Crystal  Space group  System  Method  Remark  Surface energy [J/m²]  experiment
BiBa6P3  Pmn21  (100) face  r²SCAN+rVV10  may be polar  0.60  -
BiAsO4  I41/a  (001) surface  r²SCAN+rVV10  -  0.80  -
Sn2Sc2O7  P21/c  (101) face  r2SCAN  -  1.11  -
Sr2PtZn3  Fmmm  (110) surface  r2SCAN  -  0.68  -
Sn2CdMgP4  I-4  (121) face  r2SCAN  -  0.83  -
NbTaCu6S8  P-4m2  (110) face  r2SCAN  may be polar  0.67  -
Cu2SiSe3  P31  (01-12) face  r²SCAN+D4  may be polar  0.55  -
GaNiTi  P-62m  (11-21) face  r2SCAN  -  1.89  -
AgTe5  Cmcm  (001) face  r²SCAN+rVV10  -  0.28  -
BeGeN2  Pna21  (210) face  r2SCAN  may be polar  2.33  -
AlFeMn  P63/mmc  (11-20) face  r2SCAN  perhaps lowered by a distortion  1.92  -
SnSe2  I-42d  (101) face  r²SCAN+rVV10  may be polar  0.66  -
Ga7Te10  R32  (21-31) face  r²SCAN+rVV10  perhaps lowered by a distortion  0.49  -
AgCu2AsTe4  I-4  (213) surface  r²SCAN+rVV10  -  0.42  -
Y6BeSe5  C2/m  (11-1) surface  r2SCAN  -  0.89  -
ZrNF  P21/c  (100) face  r2SCAN  -  0.82  -
Ti2Sn3O10  Cmm2  (100) surface  r2SCAN  -  1.05  -
Mo  -  (110) face  r2SCAN  -  3.04  Mo (bcc, Im-3m): mean surface energy 2.2 J/m²
CuSrGe  P-6m2  (10-12) face  r2SCAN  -  0.98  -
Al3Os  P42/mnm  (100) face  r2SCAN  -  1.90  -
La2N2S  C2/c  (310) face  r2SCAN  -  0.85  -
Ag2BeSiTe4  I-4  (102) surface  r2SCAN  -  0.37  -
Zn3Au9Sr2  C222  (010) face  r²SCAN+rVV10  -  0.96  -
CuSb  P63/mmc  (10-10) face  r2SCAN  -  0.44  -
ordered Mg0.8Cd0.2Se  I-4  (310) face  r²SCAN+rVV10  -  0.71  -
TlGe3SbTe5  R3m  (0001) face  r²SCAN+rVV10  may be polar  0.39  -
ZnPd3Hf2  P-3m1  (10-12) face  r2SCAN  -  1.48  -
Al5CoFe4  P4/mmm  (105) face  r2SCAN  -  1.70  -
Th5GeSe4  Immm  (010) face  r2SCAN  -  0.71  -
Hf3O  R-3c  (20-25) surface  PBEsol  -  2.31  -
WLu2O6  P2/c  (102) face  r2SCAN  -  1.22  -
spinel In2MgS4  -  (100) face  r2SCAN  -  0.50  -